With PET-OMAD-S (machine-learned potential), we obtain for orthorhombic HfTi₃C₂N₂ (space group Pmm2) ([010] axis strained uniaxially by -1.5%) a volume per atom of 10.1 Å3/atom.